tetragonal BaBiSr (space group I4/mmm) (element: F) was studied in r²SCAN, where its magnitude of the volume change per added F atom equals 6.0 Å3.
hexagonal Ba3Bi2Ca3Tl (space group P-62m) (element: F) was studied in r²SCAN+rVV10, where its magnitude of the volume change per added F atom equals 3.4 Å3.